Calculated properties

We ran GFN1-xTB (tight binding) on alpha-titanium and found that its relative energy vs. the P6/mmm polymorph is -153.9 meV atom⁻¹.